DFT results

compound & system & theory & remark & log10 θeq of the intact molecule at 250 °C, neglecting reactions \\
\hline
bare Ru(0001) surface & tetrakis(tert-butoxo)hafnium adsorbed on a full inhibitor layer of aniline (bound by aniline → C6H6N* + ½ H2; 1.9 per nm²), less one molecule per cell,, surface cell area 1.57 nm², p = 10 Pa & transition-state theory on r²SCAN+rVV10 & not checked against measurements; with estimated vibrations & -0.3 \\
methylated amorphous SiO2 (a model of SiOCH), with 2.8 Si-CH3 and 1.4 OH per nm² & MoOF4 adsorbed, 1.45 nm² cell, gas at 10 Pa & transition-state theory on optB88-vdW//r²SCAN+rVV10 & not checked against measurements; one patch of a glass that a learned potential made; the slab may have a lower form & -5.4 \\
clean (100) surface of TiN & tricarbonyl(1,3-cyclohexadiene)ruthenium adsorbed on a full inhibitor layer of bis(dimethylamino)dimethylsilane (bound by SiMe2(NMe2)2 → SiC4H12N* + C2H6N*; 1.1 per nm²), surface cell area 1.78 nm², p = 10 Pa & transition-state theory on r²SCAN+rVV10 & not checked against measurements; with estimated vibrations & -6.1 \\
a-Al2O3 with an OH site density of 7.2 sites/nm² & WOCl4 adsorbed, surface cell area 1.11 nm², p = 10 Pa & transition-state theory on rev-vdW-DF2//r²SCAN+rVV10 & not checked against measurements; includes a surface proton's move; one patch of a glass that a learned potential made; the slab has a lower form & -1.3 \\
bare W(110) surface & (cyclopentadienyl)tris(dimethylamido)hafnium adsorbed on a full inhibitor layer of iodoethane (bound by EtI → C2H4* + I* + ½ H2; 2.7 per nm²), less one molecule per cell,, surface cell area 1.48 nm², p = 10 Pa & transition-state theory on optB88-vdW//r²SCAN+rVV10 & not checked against measurements; the inhibitors move aside, over an unknown barrier; the reference layer relaxed to a lower form; with estimated vibrations & -7.6 \\
amorphous HfO2 with 6.7 OH per nm² & HfCl4 adsorbed on a full inhibitor layer of aniline (bound by aniline + OH* → C6H6N* + H2O; 4.2 per nm²), 1.19 nm² cell, gas at 10 Pa & transition-state theory on HSE06-D3(BJ)//r²SCAN+rVV10 & not checked against measurements; one patch of a glass that a learned potential made; with estimated vibrations & -8.1 \\
amorphous Si3N4 with 4.3 NH2 and 4.3 NH per nm² & tricarbonyl(trimethylenemethane)ruthenium adsorbed on a full inhibitor layer of 1,2,4-triazole (bound by triazole + NH2* → C2H2N3* + NH3; 3.4 per nm²), less one molecule per cell,, 1.16 nm² cell, gas at 10 Pa & transition-state theory on rev-vdW-DF2//r²SCAN+rVV10 & not checked against measurements; one patch of a glass that a learned potential made; the slab has a lower form; with estimated vibrations & -7.8 \\
bare Mo(110) surface & bis(tert-butylimido)bis(dimethylamido)molybdenum adsorbed on a full inhibitor layer of bis(dimethylamino)dimethylsilane (bound by SiMe2(NMe2)2 → SiC6H17N2* + ½ H2; 2.0 per nm²), surface cell area 1.54 nm², p = 10 Pa & transition-state theory on rev-vdW-DF2//r²SCAN+rVV10 & not checked against measurements; with estimated vibrations & -10.4 \\